α-cristobalite SiO$_{2}$(101) slab bearing 4.9 single silanols (≡Si-OH) per square nanometer of surface, band of the bend of OH bonded to Si (mixed with the Si-O stretch of OH bonded to Si; the higher in wavenumber of 2 such; 2 modes per cell) at the reacting site after the step Hf-O-H* + HfCl4 → Hf-O-HfCl3* + HCl (earlier: HfCl4 binds at O-H and loses Cl as HCl, then H2O replaces the grafted group's Cl with OH, releasing HCl (three times)), 1.6 nm² surface cell; PBEsol (remark: not checked against measurements; the product may have lower forms; rough, from few k-points); infrared intensity per cell, sum of the two in-plane polarizations 360 km/mol